Computed values

r2SCAN+U gives lithium nickel oxide (LiNiO$_2$) (space group C2/m) a largest atomic moment of 0.97 μB, a magnetisation of 0.00 T and a lead of parallel spins over the best other order of -6 meV per magnetic atom.